rev-vdW-DF2 gives the reaction Rh(acac)(cod)* → Rh(cyclo[CH2CH2CHCHCH2CHCHCH])(acac)* + H* on Rh(211) precovered with 7.3 CO per nm² (1.78 nm² cell, acac: acetylacetonate, cod: 1,5-cyclooctadiene) a C-H bond length in the transition state (breaking bond) of 1.61 angstrom, a magnitude of the TS imaginary frequency with the slab atoms held fixed of 873 cm-1, a q_ads(TS), net Bader charge of 0.24 e and a zero-point energy correction to the forward activation energy of -0.24 eV.
rev-vdW-DF2 predicts that the reaction cyclo[CH(O)CHCH2CH2CHCH]* → cyclo[CH(O)CHCHCH2CHCH]* + H* on Ir(100) has a C-H bond length in the transition state (breaking bond) of 1.27 angstrom, a magnitude of the TS imaginary frequency with the slab atoms held fixed of 133 cm-1, a q_ads(TS), net Bader charge of -0.47 e and a zero-point energy correction to the forward activation energy of -0.12 eV.
rev-vdW-DF2 predicts that the reaction CH3CH2I* → CH3CHI* + H* on Pt(111) has a C-H bond length in the transition state (breaking bond) of 1.45 angstrom, a magnitude of the TS imaginary frequency with the slab atoms held fixed of 924 cm-1, a q_ads(TS), net Bader charge of 0.36 e and a zero-point energy correction to the forward activation energy of -0.15 eV.
rev-vdW-DF2 predicts that the bond-breaking step that turns adsorbed CHCC into adsorbed CCC plus hydrogen adatom on Al/Ru-terminated RuAl(110) has a C-H bond length in the transition state (breaking bond) of 1.55 angstrom, a magnitude of the TS imaginary frequency with the slab atoms held fixed of 905 cm-1, a q_ads(TS), net Bader charge of -1.52 e and a zero-point energy correction to the forward activation energy of -0.15 eV.
rev-vdW-DF2 gives the reaction cyclo[CH2CHCHCHCHCH]* → C6H6* + H* on Mo/Si-terminated tetragonal MoSi2(110) a C-H bond length in the transition state (breaking bond) of 1.41 angstrom, a magnitude of the TS imaginary frequency with the slab atoms held fixed of 633 cm-1, a q_ads(TS), net Bader charge of -0.32 e and a zero-point energy correction to the forward activation energy of -0.18 eV.
rev-vdW-DF2 predicts that the reaction HCHO* → HCO* + H* on Mo(110) precovered with 2.3 (Cp) per nm² (1.75 nm² cell) has a C-H bond length in the transition state (breaking bond) of 1.63 angstrom, a magnitude of the TS imaginary frequency with the slab atoms held fixed of 901 cm-1, a q_ads(TS), net Bader charge of -1.20 e and a zero-point energy correction to the forward activation energy of -0.13 eV.